DFT results

- bare TiN(100), reaction C8H17S* + H2 → OctSH + H* at a full inhibitor layer of 1-octanethiol (bound by OctSH → C8H17S* + ½ H2; 5.6 per nm²), 1.78 nm² cell: r2SCAN+rVV10 Bader atomic charge of the S atom taking part in the reaction, at the transition state -0.35 e
- clean (110) facet of W, reaction C2H5S* + H2 → C2H6S + H* at a full inhibitor layer of diethyl sulfide (bound by Et2S → C2H5S* + C2H5*; 2.7 per nm²), cell footprint 1.48 nm²: r2SCAN+rVV10 (remark: the reference surface relaxed to a lower form; the saddle covers only an earlier part of the step) Bader atomic charge of the S atom taking part in the reaction, at the transition state -0.73 e
- clean (111) facet of Cu, reaction [C2H4S2]H* + HfCl4 → [C2H4S2]HfCl3* + HCl at a full inhibitor layer of 1,2-ethanedithiol (bound by ethanedithiol → C2H5S2* + ½ H2; 6.1 per nm²), cell footprint 1.48 nm²: r2SCAN+rVV10 (remark: an unconfirmed saddle) Bader atomic charge of the S atom taking part in the reaction, at the transition state -0.56 e, Bader atomic charge of the H atom taking part in the reaction, at the transition state 0.34 e, Bader atomic charge of the Hf atom taking part in the reaction, at the transition state 2.37 e, Bader atomic charge of the Cl atom taking part in the reaction, at the transition state -0.43 e
- bare TiC(100), reaction [C4H9S]* + Ru(tmm)(CO)3 → [C4H9S]Ru(tmm)(CO)2* + CO (Ru(tmm)(CO)3 = tricarbonyl(trimethylenemethane)ruthenium) at a full inhibitor layer of butanethiol (bound by BuSH → C4H9S* + H*; 2.5 per nm²), less one molecule per cell,, 1.21 nm² cell: r2SCAN+rVV10 Bader atomic charge of the S atom taking part in the reaction, at the transition state -0.15 e, Bader atomic charge of the Ru atom taking part in the reaction, at the transition state 0.84 e, Bader atomic charge of the C atom taking part in the reaction, at the transition state 0.37 e